First-principles data

crystal  space group  system  method  remark  formation energy [eV]
SnGeSi6  P3m1, no. 156  neutral O interstitial (O_i), 32-site supercell, all Δμ = 0 relative to the elemental phases  SevenNet-0 (machine-learned potential)  -  -2.46
Zn3LaSi  I4mm, no. 107  neutral vacancy on the Zn sublattice (VZn) (4-fold site), 25-site supercell, all Δμ = 0 relative to the elemental phases  DFT (PBEsol)  -  1.47
TiSc4As5  I4/m, no. 87  neutral vacancy on the Sc sublattice (VSc), 40-site supercell, all Δμ = 0 relative to the elemental phases  DFT (PBEsol)  -  4.36
AlGa5InAs7  R3m, no. 160  neutral vacancy on the As sublattice (VAs) (site 5 of 7), 42-site supercell, all Δμ = 0 relative to the elemental phases  vdW-DF-cx  doubtful: it includes the strain energy of another functional's geometry  1.36